r2SCAN+rVV10 with HSE06 band edges predicts that rhombohedral Ba3Nb2O8(01-12) with a monoclinic TiS3(10-1) overlayer has a valence band offset (TiS3 relative to Ba3Nb2O8) of 1.81 eV and a conduction band offset (TiS3 relative to Ba3Nb2O8) of -3.30 eV.
r2SCAN+rVV10 with HSE06 band edges gives orthorhombic GeS(001) with an orthorhombic Ag2O3(010) overlayer a valence band offset (Ag2O3 relative to GeS) of -0.39 eV and a conduction band offset (Ag2O3 relative to GeS) of -0.38 eV.
r2SCAN+rVV10 with dielectric-dependent hybrid r2SCAN band edges gives cubic GaSb(100) with a cubic CuI(100) overlayer, fit 2 (remark: not checked against measurements) a valence band offset (CuI relative to GaSb) of -0.46 eV and a conduction band offset (CuI relative to GaSb) of 1.90 eV.
r2SCAN+rVV10 with dielectric-dependent hybrid r2SCAN band edges gives tetragonal CdSnP2(110) with a cubic InP(110) overlayer (remark: not checked against measurements) a valence band offset (InP relative to CdSnP2) of -0.07 eV and a conduction band offset (InP relative to CdSnP2) of 0.18 eV.
r2SCAN+rVV10 with HSE06 band edges gives Fm-3m MgO(100) on F-43m ErNiSb(100) (remark: 4f levels left out) a valence band offset (MgO relative to ErNiSb) of -3.79 eV and a conduction band offset (MgO relative to ErNiSb) of 2.51 eV.
r2SCAN+rVV10 with HSE06 band edges gives F-43m InSb(110) on F-43m BeSe(110) a valence band offset (InSb relative to BeSe) of 1.78 eV and a conduction band offset (InSb relative to BeSe) of -1.47 eV.
hybrid DFT (HSE06) gives tetragonal CdSiAs2(101) with a tetragonal CdGeAs2(101) overlayer, fit 2 (remark: not checked against measurements) a valence band offset (CdGeAs2 relative to CdSiAs2) of 0.25 eV and a conduction band offset (CdGeAs2 relative to CdSiAs2) of -0.75 eV.
r2SCAN+rVV10 with HSE06 band edges predicts that monoclinic La2Si2O7(001) with a tetragonal K2MgH4(001) overlayer has a valence band offset (K2MgH4 relative to La2Si2O7) of 2.04 eV and a conduction band offset (K2MgH4 relative to La2Si2O7) of -0.31 eV.
r2SCAN+rVV10 with HSE06 band edges gives cubic YNiSb(110) with a cubic InAs(110) overlayer a valence band offset (InAs relative to YNiSb) of -0.71 eV and a conduction band offset (InAs relative to YNiSb) of -0.82 eV.
r2SCAN+rVV10 with HSE06 band edges predicts that tetragonal PbTiO3(100) with a cubic RuS2(100) overlayer has a valence band offset (RuS2 relative to PbTiO3) of -0.48 eV and a conduction band offset (RuS2 relative to PbTiO3) of -1.59 eV.
r2SCAN+rVV10 with HSE06 band edges predicts that triclinic In4Sn3O12(01-1) with an orthorhombic PtO2(110) overlayer has a valence band offset (PtO2 relative to In4Sn3O12) of 0.96 eV and a conduction band offset (PtO2 relative to In4Sn3O12) of 0.29 eV.
r2SCAN+rVV10 with HSE06 band edges predicts that P-4m2 InGaAs2(100) [zincblende (110)] on F-43m CdSe(110) (remark: not checked against measurements) has a valence band offset (InGaAs2 relative to CdSe) of 0.88 eV and a conduction band offset (InGaAs2 relative to CdSe) of 0.05 eV.
r2SCAN+rVV10 with HSE06 band edges gives tetragonal SnO(001) with an orthorhombic Sr2Nb2O7(010) overlayer a valence band offset (Sr2Nb2O7 relative to SnO) of -3.25 eV and a conduction band offset (Sr2Nb2O7 relative to SnO) of 0.56 eV.
r2SCAN+rVV10 with HSE06 band edges gives orthorhombic AgCuS(010) with a tetragonal Sr2TiO4(001) overlayer a valence band offset (Sr2TiO4 relative to AgCuS) of -1.63 eV and a conduction band offset (Sr2TiO4 relative to AgCuS) of 0.77 eV.
r2SCAN+rVV10 with HSE06 band edges predicts that Fm-3m CaSe(100) on Fm-3m PbSe(100) has a valence band offset (CaSe relative to PbSe) of -1.11 eV.
r2SCAN+rVV10 with dielectric-dependent hybrid r2SCAN band edges predicts that I-42d MgSiAs2(001) on F-43m InP(100), fit 2 (remark: not checked against measurements) has a valence band offset (MgSiAs2 relative to InP) of 0.05 eV and a conduction band offset (MgSiAs2 relative to InP) of 0.49 eV.